Simulation summary

AgMnO3 (space group P-1) / r2SCAN+U / C24 12.7 GPa / C25 -0.7 GPa / C26 3.4 GPa / C34 19.8 GPa / C35 -11.6 GPa / C36 13.9 GPa
Y3AgGa (space group Cmcm) / r2SCAN / volume 26 Å3/atom
Li8AuCd3 (space group Cm) / r2SCAN / calculated bandgap 0.0 eV
SrAu6Bi2 (space group Immm) / r2SCAN / plasma frequency 4.18 eV / Fermi-surface rms average of vF 6.57 ×10⁵ m/s / ρ0 × λ 20.1 ×10⁻¹⁶ Ω m² / ωp,min 3.55 eV / largest intraband plasma frequency 4.84 eV / product of resistivity and electron mean free path along the most favourable axis 16.5 ×10⁻¹⁶ Ω m²
K3Pu2ZrTe6 (space group C2/m) / r2SCAN+rVV10 / mean Bader basin volume V_Bader of K 22.3 Å3 / mean Bader basin volume V_Bader of Pu 23.8 Å3 / mean Bader basin volume V_Bader of Zr 16.4 Å3 / mean Bader basin volume V_Bader of Te 48.1 Å3
ZnAu2F12 (space group C2/c) / r2SCAN shifted to the HSE06 gap / real part of the refractive index for E ∥ b at 589 nm 1.87 / n at 589 nm along the indicatrix axis 5° from the crystallographic c axis 1.87 / refractive index at 589 nm nearly normal to the bc plane 1.89
BaYNi2P2 (space group P-3m1) / r2SCAN / ρλ along the worst axis 109 ×10⁻¹⁶ Ω m²
Nb14IrPd (space group Cmmm) / r2SCAN / nearest-neighbour Nb–Ir distance 2.76 Å / first-neighbor distance r(Nb–Nb) 2.77 Å / nearest-neighbour Nb–Pd distance 2.79 Å
Rb2KHgF5 (space group Immm) / r2SCAN / K NQCC (absolute value) 1.81 MHz / maximum potassium nuclear quadrupole resonance (NQR) frequency 1.02 MHz
La6Co2Ru (space group C2/m) / r2SCAN / ρλ along the worst axis 34.5 ×10⁻¹⁶ Ω m²
Hf3Al3N (space group Fd-3m) / r2SCAN / imaginary part of the interband dielectric function at 3 eV 15 / imaginary part of the interband dielectric function at 5 eV 11
CuCoCrO4 (space group P4122) / r2SCAN+U / 3d-projected electron count per Cu site in the occupied bands 9.2 / DOS-weighted average of E − E_VBM over occupied Cu 3d states -3.82 eV / 3d-projected electron count per Co site in the occupied bands 7.2 / DOS-weighted average of E − E_VBM over occupied Co 3d states -2.61 eV / 3d-projected electron count per Cr site in the occupied bands 4.1 / DOS-weighted average of E − E_VBM over occupied Cr 3d states -2.33 eV
LiCdPS4 (space group I-4) / r2SCAN with spin–orbit coupling / VB spin splitting 0.00 meV / spin splitting ΔCB 0.00 meV
Y4Fe2Ga5 (space group P2/m) / r2SCAN / C46 3.8 GPa
CaEuPBr (space group R3m) / r2SCAN+rVV10 / average Ca Bader charge 1.46 e / average Eu Bader charge 1.38 e / average P Bader charge -1.96 e / average Br Bader charge -0.88 e
La5Au2O2 (space group Fmmm) / r2SCAN+rVV10 / average La Bader charge 1.41 e / average Au Bader charge -2.09 e / average O Bader charge -1.44 e